When an ordered monolayer of the amine C18H39N (R-NH2 → RNH2*, R = octadecyl) on clean Pt(111) is calculated with optB88-vdW on rev-vdW-DF2 geometries (remark: not checked against measurements; a small difference, which magnifies errors), the energy change per molecule added on taking the packing density from 3.75 to 4.28 per nm² (negative if energy is released) is -2.3 eV and the energy change per molecule added on taking the packing density from 4.28 to 5.00 per nm² (negative if energy is released) is -2.0 eV.